Calculated properties

The ligand transfer F* + HBr → Br* + HF, which hands Br to a top Sn atom (originally bonded to 5 O and 1 F) on SnO2(110) (rutile, fluorinated, F coverage 9.3 nm⁻²) (1.29 nm² surface cell) was studied in HSE06-D3(BJ)//r²SCAN+rVV10 (remark: r2SCAN+rVV10 missed its lab check on barriers; sensitive to the slab's thickness), where its E_a from the adsorbed state equals 0.94 eV, its transition-state energy vs. reactants at infinite separation equals 0.59 eV and its backward barrier from the adsorbed product state equals 1.47 eV.

The reaction O-H* + La(iPrCp)3 → O-La(iPrCp)2* + iPrCpH (first ligand exchange) on hydroxylated hexagonal La2O3(0001) (10.0 OH nm⁻²) (1.20 nm² surface cell) was studied in r²SCAN+rVV10 (remark: this method missed its lab check on barriers; a higher saddle may lie on the way; crowded by its periodic images), where its E_a from the adsorbed state equals 0.72 eV, its saddle-point energy relative to the separated reactants equals -1.50 eV and its backward barrier from the adsorbed products equals 0.22 eV.

Within HSE06-D3(BJ)//r²SCAN+rVV10 with a ωB97M-V cluster correction, the etch step (*O)3Si(OCH3) + HF(g) → (*O)3SiF + CH3OH(g) (HF replacing OCH3) on α-cristobalite SiO2(101) with a surface OCH3 density of 4.9 nm⁻² (1.63 nm² surface cell) (remark: r2SCAN+rVV10 missed its lab check on barriers) is found to have an E_a (from the adsorbed state) of 1.22 eV, a relative TS energy (separated reactants = 0) of 0.79 eV and a backward barrier from the surface-bound products of 1.40 eV.

The ligand transfer O* + SO2Cl2 → O-SO2Cl* + Cl*, which hands Cl to a top Sc atom (originally bonded to 5 O) on clean bixbyite Sc2O3(111) (1.67 nm² surface cell) was studied in ωB97M-V//r²SCAN+rVV10 (remark: not checked against measurements; the ligand ends on another atom), where its E_a from the adsorbed state equals 0.82 eV, its transition-state energy vs. reactants at infinite separation equals -0.21 eV, its barrier height for the reverse reaction equals 3.19 eV and its max_(i<j) (E_j − E_i) along the reaction path equals 0.82 eV.

Within rev-vdW-DF2 on r²SCAN+rVV10 geometries, the reaction Hf-O + H2 → Hf-H + H-O of one molecule with one Hf-O bond in non-crystalline HfAl2O5 (at one 2.09 Å bond chosen for a low-lying TS, where the attacked Hf has 6 O neighbors and the leaving O has 2 Al and 1 Hf, at 99° and 111° to the bond) (remark: barely checked against measurements; a learned potential made the glass; other bonds change too; probably about 0.2 eV too low, to judge by coupled cluster on molecules; the search is unsure in glasses with a metal; includes the molecule's move from another atom, where it may react more easily; the attacked bond doesn't fully break) is found to have a ΔE‡ relative to the molecule's lowest minimum beside the bond of 0.41 eV.

Within rev-vdW-DF2//r²SCAN+rVV10, the reaction NH3 → NH2* + H* (dissociative adsorption) on uncovered TiN(100) surface (1.16 nm² surface cell) (remark: r2SCAN+rVV10 missed its lab check on barriers; its electronic state is in doubt) is found to have an E_a from the adsorbed state of 1.07 eV, a saddle-point energy relative to the separated reactants of 0.21 eV and a reverse activation barrier E_a(rev) of 0.06 eV.

The reaction AsH2C(CH3)3(g) → AsHC(CH3)3* + H* (dissociative adsorption; AsHC(CH3)3 goes to the In atom and H to the P atom) at two bonded surface atoms (bare In and bare P) on bare InP(111)A(2×2) slab (1.80 nm² surface cell) was studied in HSE06-D3(BJ)//r²SCAN+rVV10 (remark: r2SCAN+rVV10 missed its lab check on barriers), where its E_a from the adsorbed state equals 0.97 eV, its saddle-point energy relative to the separated reactants equals 0.08 eV and its reverse activation barrier E_a(rev) equals 1.21 eV.

The ligand transfer F* + SiCl4 → Cl* + SiFCl3, which hands Cl to a top Al atom (originally bonded to 2 O and 2 F; already with 1 Cl in place of as many F) on fluorinated α-phase Al2O3(0001) with 10.2 F per square nanometre (1.37 nm² surface cell) was studied in rev-vdW-DF2//r²SCAN+rVV10 (remark: r2SCAN+rVV10 missed its lab check on barriers; a lower path may exist; the starting surface has a lower form), where its E_a from the adsorbed state equals 1.67 eV, its transition-state energy vs. reactants at infinite separation equals 1.42 eV and its backward barrier from the adsorbed product state equals 0.86 eV.

The reaction AlCl3(g) + NH2* → NH(AlCl2)* + HCl(g) (exchange with a surface group; the two bonds swap partners) at a surface In atom on otherwise H-covered InN(0001) (H on three top atoms in four, a neighbouring In bears H, 1.30 nm² cell) was studied in RPBE//r²SCAN+rVV10 (remark: not checked against measurements; a higher saddle may lie on the way; other bonds change too; the saddle covers only a later part of the step; the saddle may be that of another motion; the surface rearranged as it relaxed), where its E_a from an intermediate equals 2.29 eV, its saddle-point energy relative to the separated reactants equals 0.40 eV and its max(E_j − E_i) over all states i and later states j of the reaction path, including the desorbed state equals 2.29 eV.

Within rev-vdW-DF2//r²SCAN+rVV10, the ligand transfer Cl* + BBr3 → Br* + BClBr2, which hands Br to a top Mg atom (originally bonded to 5 Cl) on (10-14) MgCl2 surface (1.56 nm² surface cell) (remark: r2SCAN+rVV10 missed its lab check on barriers; a lower path may exist; the saddle may be that of another motion) is found to have an E_a from the adsorbed state of 1.25 eV, a transition-state energy vs. reactants at infinite separation of 0.70 eV, a barrier for the reverse step, starting from an intermediate of 1.17 eV and a largest cumulative energy rise from any state to a later one on the reaction and desorption pathway of 1.25 eV.

Within ωB97M-V//r²SCAN+rVV10, the ligand transfer O* + WOF4 → O-WOF3* + F*, which hands F to a top Zn atom (originally bonded to 3 O) on clean (10-10)-oriented slab of wurtzite ZnO (1.34 nm² surface cell) (remark: not checked against measurements; a higher saddle may lie on the way) is found to have an E_a from the adsorbed state of 0.52 eV, a transition-state energy vs. reactants at infinite separation of -2.05 eV and a barrier height for the reverse reaction of 0.22 eV.

Within r²SCAN+rVV10, the reaction C2H5* → H* + C2H4(g) (β-hydride elimination; the group's β H atom goes to the Si atom that bore the alkyl) at the two atoms of one dimer (Si-C2H5 and Si-H) on otherwise H-covered 3C-SiC(001)-2×1 (1.52 nm² cell) (remark: not checked against measurements; a lower path may exist; other bonds change too) is found to have an activation energy barrier (E_a) of 3.61 eV and a backward barrier from the adsorbed products of 0.76 eV.

The reaction Si-O + HF → Si-F + H-O of one molecule with one Si-O bond in non-crystalline CaMgSi2O6 (at the bond with the lowest TS energy found) was studied in r²SCAN+rVV10 (remark: barely checked against measurements; a learned potential made the glass; probably about 0.2 eV too low, to judge by coupled cluster on molecules; the search is unsure in glasses with a metal; the molecule may have easier ways to react; the attacked bond doesn't fully break; includes the molecule's move from another atom, where it may react more easily), where its ΔE‡ relative to the molecule's lowest minimum beside the bond equals 0.10 eV.

Within r²SCAN+rVV10, the etch step (*Si)(*SiH)2SiH + F2(g) → (*Si)(*SiH)2SiF + HF(g) (F2 replacing H) on Si(110), with one H on each top Si atom (1.25 nm² cell) (remark: this method missed its lab check on barriers; a lower path may exist; for an etchant aimed at that atom, though a free one may go elsewhere; no saddle was found) is found to have a barrier height above the first point on the reaction path of 0.00 eV.

The etch step (*Ge)GeH3 → *GeH + GeH2(g) (GeH2 leaving; once the site has reacted with 2 H2) on Ge(111) with a single hydrogen atom chemisorbed on each first-layer germanium atom (1.25 nm² surface cell) was studied in r²SCAN+rVV10 (remark: this method missed its lab check on barriers; a lower path may exist; the products lie above the transition state; the saddle covers only part of the step), where its activation energy barrier equals 1.50 eV and its max(E_later − E_earlier) over all pairs of states on the reaction pathway, desorption included equals 1.99 eV.

Within r²SCAN+rVV10, the reaction GeH4(g) → GeH3* + H* (dissociative adsorption; GeH3 goes to the N atom and H to the Ga atom) at two top atoms that face each other across a trough (bare Ga and bare N) on clean GaN(10-10) (1.32 nm² cell) (remark: this method missed its lab check on barriers) is found to have an E_a from the adsorbed state of 0.31 eV, a saddle-point energy relative to the separated reactants of -0.18 eV and a reverse activation barrier E_a(rev) of 1.18 eV.

Within HSE06-D3(BJ)//r²SCAN+rVV10, the reaction N2H4(g) → N2H3* + H* (dissociative adsorption; N2H3 goes to the Al atom and H to the N atom) at two top atoms that face each other across a trough (bare Al and bare N) on clean (10-10) AlN (1.23 nm² supercell) (remark: r2SCAN+rVV10 missed its lab check on barriers) is found to have an activation energy E_a measured from the adsorbed state of 0.09 eV, a relative energy of the TS (separated reactants = 0) of -2.61 eV and a reverse activation barrier E_a,r of 0.71 eV.

The etch step *Re + *O → ReO(g) (the Re is an adatom, and takes O from the terrace) on Re(0001) with 1.0×10¹⁴ O/cm² on its terrace (1.05 nm² surface cell) was studied in rev-vdW-DF2//r²SCAN+rVV10 (remark: not checked against measurements), where its forward activation energy equals 1.55 eV and its barrier for the reverse step, starting from an intermediate equals 0.59 eV.

Within ωB97M-V//r²SCAN+rVV10, the etch step (*N)2(*NH)SiF + HF(g) → (*N)(*NH)SiF2 + *NH (HF breaking the Si-N back bond (to *N)) on β-Si3N4(0001) with 6.0 NH2 and 6.0 NH per nm² (1.50 nm² cell) (remark: r2SCAN+rVV10 missed its lab check on barriers) is found to have an E_a from the adsorbed state of 1.26 eV, a transition-state energy vs. reactants at infinite separation of 0.60 eV and a barrier height for the reverse reaction of 0.51 eV.

The ligand transfer F* + BCl3 → Cl* + BFCl2, which hands Cl to a top Sc atom (originally bonded to 5 F; already with 2 Cl in place of as many F) on 5-fold site on the ScF3(100) surface (1.62 nm² surface cell) was studied in r²SCAN+rVV10 (remark: this method missed its lab check on barriers; a higher saddle may lie on the way; other bonds change too; the saddle covers only a later part of the step), where its E_a from the adsorbed state equals 0.25 eV, its transition-state energy vs. reactants at infinite separation equals -1.06 eV and its largest cumulative energy rise from any state to a later one on the reaction and desorption pathway equals 1.32 eV.

The etch step *IrF5 + *F → IrF6(g) (the Ir is an adatom, and takes F from the terrace) on Ir(111) with 8.8×10¹⁴ F/cm² on its terrace (1.02 nm² surface cell) was studied in r²SCAN+rVV10 (remark: not checked against measurements; a lower path may exist; a structure isn't fully relaxed; its electronic state is in doubt; the path was followed in a higher electronic state), where its forward activation energy equals 1.69 eV and its backward barrier from the adsorbed product state equals 0.95 eV.

Within rev-vdW-DF2//r²SCAN+rVV10, the etch step Br2(g) → Br (on 1 Hf and 1 O) + Br (on 2 Hf), with the surface's Hf-O formed, and Hf-O parted (Br2 breaking its Br-Br bond) on bare monoclinic HfO2(001) (1.06 nm² cell) (remark: not checked against measurements; a higher saddle may lie on the way; the saddle covers only a later part of the step; the surface is metastable, as it has a lower form) is found to have an E_a from the adsorbed state of 0.59 eV and a transition-state energy vs. reactants at infinite separation of -0.75 eV.

The ligand transfer F* + AlCl(CH3)2 → CH3* + AlFCl(CH3), which hands CH3 to a top Al atom (originally bonded to 5 F) on (11-20) facet of α-AlF3 (1.39 nm² surface cell) was studied in HSE06-D3(BJ)//r²SCAN+rVV10 (remark: r2SCAN+rVV10 missed its lab check on barriers; a higher saddle may lie on the way; a lower path may exist), where its E_a from the adsorbed state equals 0.48 eV, its transition-state energy vs. reactants at infinite separation equals -1.77 eV and its backward barrier from the adsorbed product state equals 0.61 eV.

Within r²SCAN on r²SCAN+rVV10 geometries, the reaction Si-O + CH3OH → Si-OCH3 + H-O of one molecule with one Si-O bond in H-free a-SiO_xC_y with 9 at.% C (cell composition Si42C10O64) (at a typical Si–O–Si linkage of 131°, breaking bond 1.67 Å, target Si bonded to 3 O and 1 C, leaving O to 2 Si) (remark: barely checked against measurements; the glass is a bond-switching model; other bonds change too; probably about 0.2 eV too low, to judge by coupled cluster on molecules; includes the molecule's move from another atom, where it may react more easily) is found to have a ΔE‡ relative to the molecule's lowest minimum beside the bond of 2.49 eV.

The reaction H* + H* → H2(g) (recombinative desorption) at two neighbouring top atoms (Ga-H and Ga-H) on H-covered Al0.5Ga0.5N(0001) (θ(H) = 3/4 of atop sites, 1.02 nm² surface cell) was studied in rev-vdW-DF2//r²SCAN+rVV10 (remark: r2SCAN+rVV10 missed its lab check on barriers; one random arrangement of the alloy), where its reaction barrier equals 2.42 eV and its backward activation energy from the adsorbed product complex equals 0.47 eV.

The reaction H* + H* → H2(g) (recombinative desorption) at two top atoms that face each other across a trough (Al-H and As-H) on otherwise pristine AlAs(110) surface (1.36 nm² supercell) was studied in rev-vdW-DF2//r²SCAN+rVV10 (remark: r2SCAN+rVV10 missed its lab check on barriers), where its reaction barrier equals 0.52 eV and its backward activation energy from the adsorbed product complex equals 0.82 eV.

The etch step (*Ge)(*Si)(*SiH)GeH + HF(g) → (*Ge)(*SiH)GeHF + *SiH (HF breaking the Ge-Si back bond) on hydrogen-passivated Si0.5Ge0.5(100)-2×1 surface with a single H bonded to every dimer atom (reacting Ge with initial Ge–H 1.54 Å, Ge–Si 2.40 and 2.46 Å and Ge–Ge 2.44 Å, 2.40 Å bond cleaved, 1.22 nm² supercell) was studied in RPBE//r²SCAN+rVV10 (remark: r2SCAN+rVV10 missed its lab check on barriers; one random arrangement of the alloy), where its E_a (from the adsorbed state) equals 1.78 eV, its relative TS energy (separated reactants = 0) equals 1.82 eV, its backward barrier equals 1.30 eV and its effective activation energy E_a,eff (greatest rise from any state to any later state) equals 1.82 eV.

The reaction SiH3* → SiH2* + H* (decomposition of an adsorbed fragment; the group's H moves to a surface In atom that is two bonds from its site, and its Si atom bonds to a surface As atom that is bonded to its site) at two bonded surface atoms (In-SiH3 and As-H) on otherwise unpassivated InAs(110) surface (1.57 nm² surface cell) was studied in ωB97M-V//r²SCAN+rVV10 (remark: r2SCAN+rVV10 missed its lab check on barriers), where its activation energy barrier (E_a) equals 1.84 eV and its reverse activation barrier E_a(rev) equals 0.97 eV.

The ligand transfer F* + GaCl3 → Cl* + GaFCl2, which hands Cl to a top La atom (originally bonded to 9 F) on (0001) LaF3 surface (1.33 nm² surface cell) was studied in RPBE//r²SCAN+rVV10 (remark: r2SCAN+rVV10 missed its lab check on barriers; a higher saddle may lie on the way; a lower path may exist), where its E_a from the adsorbed state equals 1.23 eV, its transition-state energy vs. reactants at infinite separation equals 0.75 eV and its backward barrier from the adsorbed product state equals 0.16 eV.

Within ωB97M-V//r²SCAN+rVV10, the reaction O-H* + SnBr4 → O-SnBr3* + HBr (first ligand exchange) on hydroxylated bixbyite In2O3(111), with 3.4 bridging OH per nm² (1.78 nm² cell) (remark: r2SCAN+rVV10 missed its lab check on barriers; a lower path may exist; the saddle may be that of another motion) is found to have an E_a from an intermediate of 1.94 eV, a saddle-point energy relative to the separated reactants of -0.45 eV, a reverse barrier relative to an intermediate state of 1.08 eV and a max(E_j − E_i) over all states i and later states j of the reaction path, including the desorbed state of 2.34 eV.

Within RPBE//r²SCAN+rVV10, the ligand transfer F* + SiCl4 → Cl* + SiFCl3, which hands Cl to the added Zr atom (originally bonded to 6 F; already with 1 Cl in place of as many F) on β-ZrF4(100) plus one ZrF4 formula unit (1.54 nm² surface cell) (remark: r2SCAN+rVV10 missed its lab check on barriers) is found to have an E_a from the adsorbed state of 0.48 eV, a transition-state energy vs. reactants at infinite separation of 1.22 eV, a backward barrier from the adsorbed product state of 0.80 eV and a largest cumulative energy rise from any state to a later one on the reaction and desorption pathway of 1.22 eV.

Within HSE06-D3(BJ)//r²SCAN+rVV10, the etch step (*Cl)(*SbCl)GaCl2 → the surface without it + GaCl3(g) (GaCl3 leaving; once the site has reacted with 3 Cl2) on bare GaSb(110) (1.58 nm² cell) (remark: not checked against measurements; it's only for a move to another site; other bonds change too; the saddle may be that of another motion) is found to have an E_a from an intermediate of 0.77 eV, a backward barrier from the adsorbed product state of 1.23 eV and a largest cumulative energy rise from any state to a later one on the reaction and desorption pathway of 1.74 eV.